Simulation summary

PBE gives HgSiNP [P3m1] an a of 3.638 angstrom, a lattice constant c of 6.194 angstrom, a density of 6.401 g/cm^3 and a mean nearest-neighbour (NN) spacing of 2.003 angstrom.
PBEsol gives Li₅SbO₅ [C2/m, monoclinic] (remark: without LO-TO splitting) a highest optical phonon frequency at Γ of 687 1/cm.
PBEsol predicts that ZrSnTe₄ [P-4m2, tetragonal] has an E_form of -0.33 eV atom⁻¹.
PBE gives BaPbF₄ [R-3m, rhombohedral] (remark: doubtful) a lowest ω_opt(Γ) (< 0 if imaginary) of 19.37 1/cm.